Calculated properties

CaPd6Bi4 in P-6m2 by DFT (r2SCAN) -> ρ 10.7 g cm⁻³
orthorhombic TiMnCoPt in Pmmm, no. 47 by DFT (r2SCAN) -> stiffness matrix element C11 253 GPa, stiffness matrix element C12 159 GPa, stiffness matrix element C13 161 GPa, stiffness matrix element C22 223 GPa, stiffness matrix element C23 79.5 GPa, stiffness matrix element C33 250 GPa